{"formula": "FeBe4Si", "sg": "F-43m", "xc": "DFT-r2SCAN", "density [g/cm³]": 4.07, "energy above competing phases [meV/atom]": -25, "cohesive energy [eV/atom]": 4.25}
{"formula": "Mg7In4", "sg": "P-6m2", "xc": "DFT-r2SCAN", "density [g/cm³]": 4.06, "energy above competing phases [meV/atom]": 11, "cohesive energy [eV/atom]": 2.08, "states at Fermi level [per eV per atom]": 0.26}
{"formula": "r-BS", "sg": "R-3m", "xc": "rev-vdW-DF2", "density [g/cm³]": 2.61, "energy above competing phases [meV/atom]": -59}
{"formula": "ordered Ba0.5Sr0.5AgO2", "sg": "P4/mmm", "xc": "DFT-r2SCAN", "density [g/cm³]": 6.64, "energy above competing phases [meV/atom]": -2, "cohesive energy [eV/atom]": 4.26, "states at Fermi level [per eV per atom]": 0.15}
{"formula": "ScTiN2", "sg": "R-3m", "xc": "DFT-r2SCAN", "density [g/cm³]": 4.85, "energy above competing phases [meV/atom]": -2, "states at Fermi level [per eV per atom]": 0.33}
{"formula": "Ta9IrSb2", "sg": "P-3", "xc": "r²SCAN+rVV10", "density [g/cm³]": 16.09, "energy above competing phases [meV/atom]": 70, "cohesive energy [eV/atom]": 7.59, "states at Fermi level [per eV per atom]": 0.66}
{"formula": "ScNb3O6", "sg": "P-62m", "xc": "DFT-r2SCAN", "density [g/cm³]": 5.81, "energy above competing phases [meV/atom]": 17, "cohesive energy [eV/atom]": 6.97}
{"formula": "RbMnHfF7", "sg": "Cmcm", "xc": "r²SCAN+U", "density [g/cm³]": 4.98, "energy above competing phases [meV/atom]": -14}
{"formula": "MgCoB4", "sg": "Cmmm", "xc": "DFT (LDA)", "density [g/cm³]": 4.32, "energy above competing phases [meV/atom]": 18, "states at Fermi level [per eV per atom]": 0.15}
{"formula": "Li4CoH4", "sg": "I4/m", "xc": "DFT-r2SCAN", "density [g/cm³]": 2.04, "energy above competing phases [meV/atom]": 117, "cohesive energy [eV/atom]": 2.56, "states at Fermi level [per eV per atom]": 0.08}
{"formula": "MnCo2", "sg": "P-3m1", "xc": "DFT-r2SCAN", "density [g/cm³]": 8.03, "states at Fermi level [per eV per atom]": 0.60}
{"formula": "Ti3Ta6O14", "sg": "P-1", "xc": "r²SCAN+U", "density [g/cm³]": 8.63, "energy above competing phases [meV/atom]": 135, "states at Fermi level [per eV per atom]": 0.12}
{"formula": "NaSbTe2", "sg": "R-3m", "xc": "r²SCAN+rVV10", "density [g/cm³]": 5.33, "energy above competing phases [meV/atom]": -31, "cohesive energy [eV/atom]": 2.75, "lab value": "NaSbTe2 (cubic, Fm-3m): density = 5.24 g/cm³ (calculated from lattice parameters; quenched, metastable)"}
{"formula": "epsilon-TiO", "xc": "r²SCAN+U", "density [g/cm³]": 5.06, "energy above competing phases [meV/atom]": 13, "states at Fermi level [per eV per atom]": 0.10, "lab value": "TiO (cubic, Fm-3m): density = 4.93 g/cm³"}
{"formula": "Bi4(O2)F10", "sg": "P-1", "xc": "r²SCAN+rVV10", "density [g/cm³]": 8.27, "energy above competing phases [meV/atom]": 112, "cohesive energy [eV/atom]": 3.83}
{"formula": "ZnAs2Br2", "sg": "R-3m", "xc": "rev-vdW-DF2", "density [g/cm³]": 4.84, "energy above competing phases [meV/atom]": 54}
{"formula": "Pb2MgWO6", "sg": "Pa-3", "xc": "DFT-r2SCAN", "density [g/cm³]": 9.33, "energy above competing phases [meV/atom]": 14, "cohesive energy [eV/atom]": 5.32, "lab value": "Pb2MgWO6 (C2221): density = 9190 kg/m³, or 9.19 g/cm³"}
{"formula": "Sc3BN", "sg": "R-3m", "xc": "DFT-r2SCAN", "density [g/cm³]": 3.52, "cohesive energy [eV/atom]": 5.72, "states at Fermi level [per eV per atom]": 0.577}
{"formula": "Ta9Nb4O10", "sg": "P4/mmm", "xc": "DFT-r2SCAN", "density [g/cm³]": 11.93, "energy above competing phases [meV/atom]": 43, "cohesive energy [eV/atom]": 7.34, "states at Fermi level [per eV per atom]": 0.44}
{"formula": "VO2F", "sg": "Pmma", "xc": "r²SCAN+U", "density [g/cm³]": 2.91}
{"formula": "zircon-type YbVO4", "xc": "DFT-r2SCAN", "density [g/cm³]": 6.20, "energy above competing phases [meV/atom]": -185, "cohesive energy [eV/atom]": 6.09}
{"formula": "LaFe6Pt2TlSb24", "sg": "R-3", "xc": "DFT-r2SCAN", "density [g/cm³]": 8.47, "energy above competing phases [meV/atom]": 26, "cohesive energy [eV/atom]": 3.30}
{"formula": "Ta2VIr3Ge3", "sg": "Imm2", "xc": "DFT-r2SCAN", "density [g/cm³]": 12.86, "energy above competing phases [meV/atom]": 8, "cohesive energy [eV/atom]": 6.60}
{"formula": "MnFeAl4N6", "sg": "R3m", "xc": "DFT-r2SCAN", "density [g/cm³]": 3.95, "energy above competing phases [meV/atom]": 57, "cohesive energy [eV/atom]": 5.40, "states at Fermi level [per eV per atom]": 0.14}
{"formula": "NiAu3O6", "sg": "C2/c", "xc": "r²SCAN+U", "density [g/cm³]": 7.41, "energy above competing phases [meV/atom]": 45}
{"formula": "Sc3In3Te4I4", "sg": "R3m", "xc": "r²SCAN+rVV10", "density [g/cm³]": 5.05, "energy above competing phases [meV/atom]": 167, "cohesive energy [eV/atom]": 3.50}
{"formula": "GaSeCl", "sg": "Pnnm", "xc": "DFT-r2SCAN", "density [g/cm³]": 3.84, "energy above competing phases [meV/atom]": -42, "cohesive energy [eV/atom]": 3.24, "lab value": "GaSeCl (phase not stated): density = 3.54 g/cm³"}
{"formula": "fluorite-type BaBr2", "xc": "DFT-r2SCAN", "density [g/cm³]": 4.28, "energy above competing phases [meV/atom]": -830, "cohesive energy [eV/atom]": 4.11, "lab value": "BaBr2 (Pnma): density = 4.8 g/cm³ (298 K), cohesive energy = 275.8 kcal/mol"}
{"formula": "GaO", "sg": "Pnnm", "xc": "DFT-r2SCAN", "density [g/cm³]": 4.80, "energy above competing phases [meV/atom]": 36}
{"formula": "GaVO4", "sg": "Cc", "xc": "DFT-r2SCAN", "density [g/cm³]": 3.20, "energy above competing phases [meV/atom]": 30, "cohesive energy [eV/atom]": 5.45}
{"formula": "3C-AlN", "xc": "r²SCAN+rVV10", "density [g/cm³]": 3.27, "energy above competing phases [meV/atom]": 25, "cohesive energy [eV/atom]": 5.92, "lab value": "AlN (P63mc): cohesive energy = 5.76 eV per atom (heats of formation); AlN (point group 6mm, P63mc): density = 3.26 g/cm³"}
{"formula": "Er3Ni2Sb3O14", "sg": "C2", "xc": "r²SCAN+U", "density [g/cm³]": 7.64, "energy above competing phases [meV/atom]": 23}